First-principles data

formula & symmetry & system & theory & remark & result \\
\hline
CdZn4S5 & R3m & - & r2SCAN+D4 & doubtful: it includes the strain energy of another functional's geometry & formation energy -1.0 eV/atom \\
CrPb₂ intermetallic & P6₄22 & - & LAK & doubtful: it includes the strain energy of another functional's geometry & formation energy 0.5 eV/atom \\
RbLaSTe & R3m & - & PBEsol & - & lowest optical phonon at the zone centre (negative if imaginary) 64.93 cm⁻¹; mean lattice thermal conductivity at 300 K 1.908 W/(m K); lattice thermal conductivity across the c axis at 300 K 2.271 W/(m K); lattice thermal conductivity along the c axis at 300 K 1.180 W/(m K); mean lattice thermal conductivity at 300 K with a single isotope of each element 1.925 W/(m K) \\
Ga₂AlBP₄ & R3m & cell parameters taken from Ga₂AlBAs₄ & HISS & - & calculated band gap 1.7 eV \\
calcium zinc silicide (CaZnSi) & P6₃/mmc & - & MS-PBEl & - & formation energy -0.4 eV/atom \\
CuPbAsO₄ & P1̄ & (001) plane strained biaxially by +1.5% & PBEsol & - & calculated band gap 1.8 eV \\
TlPN2 & Fd-3m & - & GAM & - & lowest optical phonon at the zone centre (negative if imaginary) -97.28 cm⁻¹; birefringence (extraordinary less ordinary index) 0.000 \\
BAlAs₂ & Pmm2 & (001) plane strained biaxially by -1.5% & PET-OMat-S+D3(BJ) (machine-learned potential) & - & energy relative to the unstrained cell 4.129 meV/atom; mean in-plane stress, positive in tension -2.540 GPa \\
ordered Cs₀.₅Rb₀.₂₅K₀.₂₅I & Cmmm & - & r2SCAN & doubtful & hole mass (harmonic mean over directions) 1.226 m_e \\
Mg3ZnO4 & C2/m & +1.6% biaxial strain in the (010) plane & HSE06 & - & calculated band gap 5.0 eV \\
BTe & R3̄m & - & r2SCAN+D3(BJ) & - & volume 21 Å³/atom \\
CsBrF2 & Pnnm & - & PBEsol+D3 & doubtful: it relaxed to a cell whose proportions differ from the given one's by over 8% & volume 27 Å³/atom \\
Nb₃V₂Cr intermetallic & Cmmm & (001) plane strained biaxially by +3.6% & HSE06 & without LO-TO splitting & highest zone-center phonon frequency 268 cm-1 \\
NiSbO₂ & C222₁ & +3% strain applied along the [100] axis & MACE-MPA-0 (machine-learned potential) & doubtful: it relaxed to a cell whose proportions differ from the given one's by over 8% & lowest optical phonon at the zone centre (negative if imaginary) -131.5 cm⁻¹ \\
TaIrCu₄ intermetallic & F4̄3m & - & PET-OMat-S (machine-learned potential) & - & lowest optical phonon at the zone centre (negative if imaginary) 100.8 cm⁻¹ \\
Nb₅Ti intermetallic & C2/m & - & PBEsol & - & density of states within about 0.2 eV of the Fermi level 1.565 states/eV per atom; shear modulus (Hill average) 26.72 GPa; Young's modulus (Hill average) 76.14 GPa; Poisson's ratio (Hill average) 0.424; longitudinal speed of sound in a polycrystal 4.986 km/s; transverse speed of sound in a polycrystal 1.807 km/s \\